Calculated properties

compound  symmetry  case  functional  remark  result
ordered Hf0.5Zr0.5O2  Pc, monoclinic  Y_Hf-C_O pair, atomically ordered alloy, global-minimum geometry for each charge state q  hybrid DFT (HSE06)  not checked against measurements  change in formation energy at a hydrostatic volume change of -1.5% (charge +1, Fermi level at the valence band top) 223 meV; change in formation energy at a hydrostatic volume change of +1.5% (charge +1, Fermi level at the valence band top) -222 meV; change in formation energy at -2% biaxial strain in the (001) plane (charge +1, Fermi level at the valence band top) 487 meV; change in formation energy at +2% biaxial strain in the (001) plane (charge +1, Fermi level at the valence band top) -504 meV; change in formation energy at -1% strain under uniaxial stress along [100] (charge +1, Fermi level at the valence band top) 24 meV; change in formation energy at +1% strain under uniaxial stress along [100] (charge +1, Fermi level at the valence band top) -24 meV
m-hafnium oxide  -  W_Hf-S_O pair, minimum-energy configuration at every charge state  hybrid DFT (HSE06)  the supercell may bias an open shell's anisotropy; not checked against measurements  change in formation energy at a hydrostatic volume change of -1.5% (charge 0) 17 meV; change in formation energy at a hydrostatic volume change of +1.5% (charge 0) -42 meV; change in formation energy at -2% biaxial strain in the (001) plane (charge 0) 497 meV; change in formation energy at +2% biaxial strain in the (001) plane (charge 0) -456 meV; change in formation energy at -1% strain under uniaxial stress along [100] (charge 0) 11 meV; change in formation energy at +1% strain under uniaxial stress along [100] (charge 0) -19 meV
wurtzite gallium nitride  P63mc, hexagonal  Li_i-As_N pair, minimum-energy configuration at every charge state  hybrid DFT (HSE06)  the pair may not be bound; not checked against measurements  change in formation energy at a hydrostatic volume change of -1.5% (charge +2, Fermi level at the valence band top) 418 meV; change in formation energy at a hydrostatic volume change of +1.5% (charge +2, Fermi level at the valence band top) -407 meV; change in formation energy at -2% biaxial strain in the (001) plane (charge +2, Fermi level at the valence band top) 898 meV; change in formation energy at +2% biaxial strain in the (001) plane (charge +2, Fermi level at the valence band top) -737 meV; change in formation energy at -1% strain under uniaxial stress along [100] in the most favourable orientation (charge +2, Fermi level at the valence band top) 193 meV; change in formation energy at +1% strain under uniaxial stress along [100] in the most favourable orientation (charge +2, Fermi level at the valence band top) -103 meV
cubic Sc2O3  Ia-3  F on O's site next to F on O's site, in its lowest form at each charge  hybrid DFT (HSE06)  not checked against measurements  change in formation energy at a hydrostatic volume change of -1.5% (charge 0) 90 meV; change in formation energy at a hydrostatic volume change of +1.5% (charge 0) -92 meV; change in formation energy at -2% biaxial strain in the (001) plane in the most favourable orientation (charge 0) 53 meV; change in formation energy at +2% biaxial strain in the (001) plane in the most favourable orientation (charge 0) -178 meV; change in formation energy at -1% strain under uniaxial stress along [110] in the most favourable orientation (charge 0) 8 meV; change in formation energy at +1% strain under uniaxial stress along [110] in the most favourable orientation (charge 0) -58 meV
wurtzite aluminum nitride  -  Zn_Al-Ge_Al pair, minimum-energy configuration at every charge state  hybrid DFT (HSE06)  the pair may not be bound; not checked against measurements  change in formation energy at a hydrostatic volume change of -1.5% (charge -2, Fermi level at the valence band top) 268 meV; change in formation energy at a hydrostatic volume change of +1.5% (charge -2, Fermi level at the valence band top) -269 meV; change in formation energy at -2% biaxial strain in the (001) plane (charge -2, Fermi level at the valence band top) 600 meV; change in formation energy at +2% biaxial strain in the (001) plane (charge -2, Fermi level at the valence band top) -686 meV; change in formation energy at -1% strain under uniaxial stress along [100] in the most favourable orientation (charge -2, Fermi level at the valence band top) 111 meV; change in formation energy at +1% strain under uniaxial stress along [100] in the most favourable orientation (charge -2, Fermi level at the valence band top) -130 meV